| Crystal | Case | Functional | Remark | Result |
|---|---|---|---|---|
| additional O atom in a-Ru₇₂B₂₈ | averaged over cells | r2SCAN | not checked against measurements; a learned potential made the glass | zero-point correction to the solution energy at the most stable site (from triplet O2 gas) 0.05 eV |
| additional Cl atom in a-Ru₅₀Ta₅₀ | averaged over cells | r2SCAN | not checked against measurements; a site's energy may be too low, if the glass itself settled; a learned potential made the glass | zero-point correction to the solution energy at the most stable site (from Cl2 gas) 0.03 eV |
| an extra H atom in amorphous Ti60Ni40 | mean over cells | r2SCAN | this method missed its lab check on diffusion barriers; a learned potential made the glass | zero-point correction to the solution energy at the most stable site (from H2 gas) 0.09 eV; zero-point correction to the activation energy of permeation (from H2 gas) 0.03 eV; zero-point correction to the activation energy of diffusion -0.06 eV |
| additional Cl atom in a-Ta₂N | averaged over cells | r2SCAN | not checked against measurements; the glass itself settled at a site, which makes this unsure; a most stable site has a host atom moved to another place, and a lower one may have been missed; a cell of the glass isn't fully settled; a learned potential made the glass | zero-point correction to the solution energy at the most stable site (from Cl2 gas) 0.03 eV |
| additional O atom in a-Ti₃₅Si₂₂N₄₃ | averaged over cells | r2SCAN | not checked against measurements; a site's energy may be too low, if the glass itself settled; a most stable site has a host atom moved to another place, and a lower one may have been missed; a learned potential made the glass | zero-point correction to the solution energy at the most stable site (from triplet O2 gas) 0.04 eV; zero-point correction to the activation energy of diffusion -0.03 eV |